DD-RSH-CAM with spin-orbit coupling run on stannite-type GaZn2CuSe4 finished: calculated band gap = 2.38 eV
HSEsol run on SnAgF6 in P-1, #2 finished: energy of formation = -2.05 eV/atom
HSE run on gahnite (zinc aluminate) finished: static permittivity = 8.6; vs experiment: static permittivity = 8.5 (spinel, ceramic, microwave frequency)
r²SCAN run on Ti3CoSe6 in R-3, #148 finished: mean absorption of a small sphere in water from 400 to 700 nm = 13.9 μm² per μm³